{"compound": "SiTi", "space_group": "#225", "system": "-1% equibiaxial strain in (001)", "method": "PBE", "density of states at the Fermi level [states/eV per atom]": 0.275, "mean Fermi velocity [10⁵ m/s]": 3.157, "energy relative to the unstrained cell [meV/atom]": 3.706, "mean in-plane stress, positive in tension [GPa]": -3.043}
{"compound": "Fe5Co2Pd3 intermetallic", "space_group": "#123", "method": "rev-vdW-DF2", "density of states at the Fermi level [states/eV per atom]": 0.941, "spin polarisation near the Fermi level [%]": -66.36, "largest spin moment on one atom [μB]": 2.957}
{"compound": "FePdAgIn", "space_group": "F-43m", "system": "at 2 GPa", "method": "PBE", "density of states at the Fermi level [states/eV per atom]": 0.629, "mean Fermi velocity [10⁵ m/s]": 4.342, "spin polarisation near the Fermi level [%]": -49.05, "largest spin moment on one atom [μB]": 2.985}
{"compound": "Si5Ge2CSn2", "space_group": "#44", "system": "at 1.5 GPa", "method": "r²SCAN", "density of states at the Fermi level [states/eV per atom]": 0.123}
{"compound": "hexagonal Ag2O", "space_group": "P-3m1", "method": "PBE+D3+SOC", "density of states at the Fermi level [states/eV per atom]": 0.678, "mean Fermi velocity [10⁵ m/s]": 3.660}
{"compound": "Fe2Cu2InAl", "space_group": "P-6m2", "system": "at 5 GPa", "method": "PW91", "density of states at the Fermi level [states/eV per atom]": 0.998, "spin polarisation near the Fermi level [%]": -64.94, "largest spin moment on one atom [μB]": 2.222}
{"compound": "L12 Pt3In", "space_group": "Pm-3m", "system": "+1.6% biaxial strain in the (111) plane", "method": "r²SCAN", "density of states at the Fermi level [states/eV per atom]": 0.742, "mean Fermi velocity [10⁵ m/s]": 4.131}
{"compound": "Ni", "space_group": "#194", "method": "LDA", "density of states at the Fermi level [states/eV per atom]": 1.796, "mean Fermi velocity [10⁵ m/s]": 2.106, "spin polarisation near the Fermi level [%]": -80.26, "largest spin moment on one atom [μB]": 0.628, "observed": "Ni (fcc, Fm-3m): ordered moment 0.6 μB (for Ni, 0 K, neutron diffraction)"}
{"compound": "cobalt telluride CoTe", "space_group": "#194", "system": "+1.5% equibiaxial strain in (0001)", "method": "r2SCAN+SOC", "density of states at the Fermi level [states/eV per atom]": 0.727, "energy relative to the unstrained cell [meV/atom]": 5.343, "mean in-plane stress, positive in tension [GPa]": 3.245}
{"compound": "strontium copper nickel arsenide SrCuNiAs2", "space_group": "#119", "system": "uniaxial strain ε = +1.5% along [100]", "method": "LDA", "density of states at the Fermi level [states/eV per atom]": 0.361}
{"compound": "LaYPt4Ga4 intermetallic", "space_group": "#99", "system": "+2% equibiaxial strain in (001)", "method": "PBE", "remark": "doubtful", "density of states at the Fermi level [states/eV per atom]": 0.668}
{"compound": "iron nickel oxide Fe3NiO", "space_group": "#221", "method": "LDA", "density of states at the Fermi level [states/eV per atom]": 1.250, "spin polarisation near the Fermi level [%]": -47.89, "largest spin moment on one atom [μB]": 2.145}
{"compound": "Cu3CoNi2P3", "space_group": "Amm2", "system": "-1.5% biaxial strain in the (010) plane", "method": "MS2", "density of states at the Fermi level [states/eV per atom]": 0.508}
{"compound": "strontium niobium tin oxide Sr2NbSnO6", "space_group": "#123", "system": "at 12 GPa", "method": "r2SCAN+rVV10", "density of states at the Fermi level [states/eV per atom]": 0.332}
{"compound": "ordered Sn0.5Ge0.5", "space_group": "#119", "system": "uniaxial strain ε = +2% along [110]", "method": "PBE", "density of states at the Fermi level [states/eV per atom]": 0.475, "mean Fermi velocity [10⁵ m/s]": 12.17, "energy relative to the unstrained cell [meV/atom]": 2.627, "uniaxial stress, positive in tension [GPa]": 1.694}
{"compound": "Hf3NbC4", "space_group": "Pm-3m", "method": "LDA", "density of states at the Fermi level [states/eV per atom]": 0.216}
{"compound": "strontium hafnium bismuth antimonide SrHfBi2Sb4", "space_group": "#123", "system": "+1% equibiaxial strain in (001)", "method": "r²SCAN", "remark": "doubtful", "density of states at the Fermi level [states/eV per atom]": 0.596}
{"compound": "ordered Nb0.5Ta0.5", "space_group": "#65", "method": "RPBE", "density of states at the Fermi level [states/eV per atom]": 1.446, "mean Fermi velocity [10⁵ m/s]": 5.292}
{"compound": "ordered PtGe0.5Si0.5", "space_group": "#31", "system": "+2% equibiaxial strain in (010)", "method": "PBEsol", "density of states at the Fermi level [states/eV per atom]": 0.247, "energy relative to the unstrained cell [meV/atom]": 8.800, "mean in-plane stress, positive in tension [GPa]": 4.220}
{"compound": "Ga2Sb2SeS2Te3", "system": "2D sheet", "method": "LDA", "remark": "doubtful", "density of states at the Fermi level [states/eV per atom]": 0.415}
{"compound": "dhcp Al", "method": "r²SCAN", "remark": "doubtful", "density of states at the Fermi level [states/eV per atom]": 0.356, "mean Fermi velocity [10⁵ m/s]": 12.37}
{"compound": "infinite-layer FeCaO2", "space_group": "#123", "method": "PBE", "density of states at the Fermi level [states/eV per atom]": 0.490, "mean Fermi velocity [10⁵ m/s]": 3.363, "spin polarisation near the Fermi level [%]": -66.53, "largest spin moment on one atom [μB]": 2.646}
{"compound": "titanium germanide TiGe", "space_group": "#194", "method": "PBE", "density of states at the Fermi level [states/eV per atom]": 0.258, "mean Fermi velocity [10⁵ m/s]": 3.233, "shear modulus (Hill average) [GPa]": 16.88, "Young's modulus (Hill average) [GPa]": 47.36}
{"compound": "ZrWS2Te2", "space_group": "#156", "method": "rVV10", "density of states at the Fermi level [states/eV per atom]": 0.430}